Calculated properties

ωB97M-V//ωB97X-D3(BJ) run on gas-phase ligand exchange Ir(Me-amd)(CO)2 + AlCl3 → IrCl(CO)2 + Al(Me-amd)Cl2, Me-amd: N,N'-dimethylacetamidinate (remark: not checked against measurements) finished: enthalpy change at 298 K from the separated reactants to the singlet activated complex of step 1 of 2 = -125.9 kJ/mol
ωB97M-V//ωB97X-D3(BJ) run on gas-phase ligand exchange Ru(acac)2(CO)2 + BH3 → RuH(acac)(CO)2 + BH2OC(CH3)(CHC(CH3)(O)), acac: acetylacetonate (remark: not checked against measurements) finished: enthalpy change at 298 K from the separated reactants to the singlet activated complex of step 2 of 2 = -57.3 kJ/mol
CCSD(T)//ωB97X-D3(BJ) run on vapor-phase ligand metathesis of InF3 with SiCl4 giving InClF2 and SiCl3F (remark: not checked against measurements; part of the path wasn't followed, so the barrier may be higher; its basis overbinds saddles with such heavy atoms, so the barrier is probably too low) finished: enthalpy of activation at 298 K measured from the separated reactants along the singlet path = -23.7 kJ/mol
PW6B95-D3(BJ)//ωB97X-D3(BJ) run on gas-phase ligand exchange Ir(CH2CHCHCH2)Cp + Al(CH3)3 → Ir(CH2CHCHCH2)(CH3) + Al(CH3)2Cp (remark: not checked against measurements) finished: enthalpy change at 298 K from the separated reactants to the singlet activated complex of step 1 of 2 = 72.4 kJ/mol